Simulation summary

| Crystal | Space group | Theory | C44 [GPa] | ν (Hill average) | Polycrystalline P-wave velocity [km/s] | Transverse elastic wave velocity in the polycrystal [km/s] | Elastic-constant Debye temperature T_D [K] |
|---|---|---|---|---|---|---|---|
| Ba2Mo2NO5 | P4/mmm | MACE-MPA-0 (machine-learned potential) | 61.07 | 0.308 | 5.564 | 2.930 | 402.8 |
| FeNi3Rh3 | I4mm | PET-OMat-S (machine-learned potential) | 131.9 | 0.299 | 5.564 | 2.980 | 427.5 |